Formula	Theory	Remark	Activation barrier from the adsorbed reactant [eV]
Ti(NH3)I3* fragmentation step giving TiI3* + NH3* on a TiN(100) slab with an N/Ti mixed termination	rev-vdW-DF2	this method missed its lab check; the saddle has no imaginary mode on a rigid slab	0.47